Computed values

PBEsol on HSE06 geometries predicts that the Al_Sn-In_Sn associate in rutile tin dioxide in P4_2/mnm, tetragonal (charge -1, spin 1/2, about Cs symmetry, nucleus: Sn with 6 O at 2.02 to 2.11 Å, 3.72 Å from the atom with the most spin) (remark: the isotropic part lacks core polarization) has a Fermi contact term of the ¹¹⁹Sn hyperfine interaction of 35.2 MHz and an anisotropic ¹¹⁹Sn hyperfine coupling constant b (A∥ = a + 2b) of -0.33 MHz.